Compound; Symmetry; Case; Functional; Result
ZrPtSi; P-62m; -; BLYP; computed E_gap 0.00 eV
Zr3GeO8; I-42m, tetragonal; P = 3 GPa; PBEsol; conduction-band effective mass 1.21 m_e
lanthanum iridium tin silicide LaIr2SnSi; I4mm, tetragonal; -; AM05; volume per atom 19.3 Å³ per atom
plutonium(III) oxysulfide; P-3m1, trigonal; +2.4% uniaxial deformation along [0001]; PBEsol+U+SOC; net spin moment 1.86 μB per atom